DFT results

Formula & Space group & Functional & Remark & Energy of mixing from SiS2 and SiO2 in the I-42d structure [meV/atom] \\
\hline
OSSi & No. 24 & MACE-MPA-0 (machine-learned potential) & doubtful: the cell and its end members may not have kept one structure & 129.9 \\